First-principles data

Formula, Space group, Theory, Shear modulus [GPa], E-modulus [GPa]
rhombohedral Y₂Cu₅Be₁₂, "R3m, No. 160", DFT (PBE), 74, 182